Task: estimate the CCSD(T)//ωB97X-D3(BJ) result for the gas-phase dissociative ionization e⁻ + CuCl(NMe3) → Cu(NMe3) + Cl⁺ + 2 e⁻ (remark: not checked against measurements).
Answer: minimum energy thermochemically required for the reaction at 0 K 18.00 eV

Q: What does B2GP-PLYP-D3(BJ)//ωB97X-D3(BJ) give for the gas-phase dissociative ionization e⁻ + CoCp(CO)(OH2) → CoCp(OH2) + CO⁺ + 2 e⁻ (remark: not checked against measurements; a ground state's spin is unsure; spin-contaminated)?
A: The minimum energy thermochemically required for the reaction at 0 K is 14.94 eV.

Task: estimate the ωB97M-V//ωB97X-D3(BJ) result for the gas-phase dissociative electron attachment e⁻ + Cu(nacnac)(C2H4) → Cu(C2H4) + nacnac⁻ (nacnac: N,N'-dimethyl-2,4-pentanediiminato) (remark: not checked against measurements).
Answer: minimum energy thermochemically required for the reaction at 0 K 2.87 eV

Q: What does r²SCAN-D4//ωB97X-D3(BJ) give for the gas-phase ion-pair formation e⁻ + SeMe(SMe) → SeMe⁻ + SMe⁺ (rearranged) + e⁻ (remark: not checked against measurements)?
A: The minimum energy thermochemically required for the reaction at 0 K is 8.67 eV.

Q: What does PBE0-D3(BJ)//ωB97X-D3(BJ) give for the gas-phase dissociative ionization e⁻ + ZrF2(NMe2) → ZrF2 + NMe2⁺ (rearranged) + 2 e⁻ (remark: not checked against measurements; a ground state's spin is unsure)?
A: The minimum energy thermochemically required for the reaction at 0 K is 9.92 eV.

Q: What does PBE0-D3(BJ)//ωB97X-D3(BJ) give for the gas-phase dissociative ionization e⁻ + FeCp(SiH3)(CO)2 → Fe(SiH3)(CO)2⁺ (rearranged) + Cp + 2 e⁻ (remark: not checked against measurements; the double hybrid and the other functionals disagree)?
A: The minimum energy thermochemically required for the reaction at 0 K is 11.23 eV.

Q: What does ωB97M-V//ωB97X-D3(BJ) give for the gas-phase dissociative ionization e⁻ + La(NEtMe)2(OH) → La(NEtMe)2⁺ (rearranged) + OH + 2 e⁻ (remark: not checked against measurements)?
A: The minimum energy thermochemically required for the reaction at 0 K is 9.70 eV.

Task: estimate the PBE0-D3(BJ)//ωB97X-D3(BJ) result for the gas-phase ion-pair formation e⁻ + Ti(NMe2)3(OSiH3) → Ti(NMe2)2(OSiH3)⁻ + NMe2⁺ (rearranged) + e⁻ (remark: not checked against measurements; a ground state's spin is unsure).
Answer: minimum energy thermochemically required for the reaction at 0 K 8.84 eV

Q: What does ωB97M-V//ωB97X-D3(BJ) give for the gas-phase dissociative ionization e⁻ + MnCp(CO)2(PH3) → Mn(CO)2(PH3)⁺ + Cp + 2 e⁻ (remark: not checked against measurements; the double hybrid and the other functionals disagree)?
A: The minimum energy thermochemically required for the reaction at 0 K is 9.99 eV.

Q: What does PBE0-D3(BJ)//ωB97X-D3(BJ) give for the gas-phase dissociative ionization e⁻ + Mg(OH)(hfac) → Mg(OH) + hfac⁺ (rearranged) + 2 e⁻ (hfac: hexafluoroacetylacetonato) (remark: not checked against measurements)?
A: The minimum energy thermochemically required for the reaction at 0 K is 15.27 eV.

Task: estimate the r²SCAN-D4//ωB97X-D3(BJ) result for the gas-phase dissociative electron attachment e⁻ + VEt4 → VEt3⁻ (rearranged) + C2H5 (remark: not checked against measurements).
Answer: minimum energy thermochemically required for the reaction at 0 K 1.29 eV

Q: What does B2GP-PLYP-D3(BJ)//ωB97X-D3(BJ) give for the gas-phase dissociative ionization e⁻ + NiMe2(tmeda) → NiMe2⁺ + tmeda + 2 e⁻ (tmeda: tetramethylethylenediamine) (remark: not checked against measurements; spin-contaminated)?
A: The minimum energy thermochemically required for the reaction at 0 K is 10.03 eV.